Simulation summary

AgCuS [Cmcm] | WC (remark: doubtful: it relaxed to a cell whose proportions differ from the given one's by over 8%) | formation enthalpy -0.1 eV atom⁻¹
AlCuAgTe₃ [P1, No. 1] | optB86b-vdW (remark: doubtful: it includes the strain energy of another functional's geometry) | formation enthalpy -0.2 eV atom⁻¹
Mo₃Ti₃Sb₂ [R32, No. 155] | r2SCAN | formation enthalpy -0.4 eV atom⁻¹
RhRbS₂ [R3m, No. 160] | r2SCAN | formation enthalpy -0.9 eV atom⁻¹
WRu2Pd [P4/mmm] | MS2 | formation enthalpy 0.0 eV atom⁻¹
Cu₂SiS₃ [Cmc2₁, No. 36] | SCAN (remark: doubtful: it includes the strain energy of another functional's geometry) | formation enthalpy -0.6 eV atom⁻¹
TiScMg [P3m1, No. 156] | PBEsol | formation enthalpy 0.1 eV atom⁻¹
gallium selenide [Pnnm, No. 58] | r2SCAN | formation enthalpy -0.6 eV atom⁻¹; vs expt.: GaSe (phase not stated): formation enthalpy = -161.2 kJ/mol
Ta₂SnS₄Se₂ [C2/m, No. 12] | BEEF-vdW | formation enthalpy -0.7 eV atom⁻¹
ordered AlAs₀.₂₅Sb₀.₇₅ [R3m, No. 160] | r2SCAN | formation enthalpy -0.3 eV atom⁻¹
MoV [Pm3̄m, No. 221] | r2SCAN | formation enthalpy -0.1 eV atom⁻¹
Ga₃AuPt₂Mg₃ [P6̄2m, No. 189] | r2SCAN | formation enthalpy -0.6 eV atom⁻¹